First-principles data

With DFT (PBE), we obtain for the (001) facet of monoclinic ZnP2O6 in C2/c (7.1 Å film) an electron affinity of 4.91 eV.

Calculations on a sheet of rhombohedral ordered In0.5Ga0.5Se in R3m (1 layer) with r2SCAN+D3(BJ) (remark: doubtful) yield an electron affinity of 4.08 eV.

With DFT (PBEsol), we obtain for the (11-20) facet of hexagonal ScLiS2 in P-6m2 (13.0 Å film) an electron affinity of 3.71 eV.

With DFT (PBE), we obtain for the (010) facet of monoclinic SnPb2S3 in P2_1/m (6.3 Å film) an electron affinity of 3.81 eV.